With r2SCAN+D4, we obtain for C2H8ClN (C2/m) a volume of 9.3 Å³/atom.
With PET-OMAD-S (machine-learned potential), we obtain for iridium boride (Ir4B) (R-3m) a volume of 13.0 Å³/atom.
With r2SCAN+D3(BJ), we obtain for W2VSe4Te2 (P3m1) a volume of 22.7 Å³/atom.
With PET-OMAD-S (machine-learned potential), we obtain for NaAg3C4N4S4 (P1) a volume of 18.3 Å³/atom.
Calculations on Y8FeSb3Te4 (R-3m) with MACE-MPA-0 (machine-learned potential) yield a volume of 29.5 Å³/atom.
Calculations on Al2B2P3As (P3m1) with BLYP yield a volume of 17.4 Å³/atom.
Calculations on K2MoBr5I (I4mm) with r²SCAN yield a volume of 33.9 Å³/atom.
With GGA-PBEsol, we obtain for the Au-Ag compound Au7Ag2 (P-31m) a volume of 16.9 Å³/atom.